Calculated properties

Within GGA-PBE, Cu with 0.105% B, 120 nm grains and Σ5(310) boundaries is found to have an Ea of the host metal in the covered GB of 1.19 eV and an E_seg of -1.33 eV. Ra5Sc4O11 (I4/mmm) was studied in r²SCAN, where its theoretical density equals 7.18 g/cm³, its formation energy with respect to competing phases equals 23 meV per atom and its cohesive energy of the solid equals 5.98 eV atom⁻¹.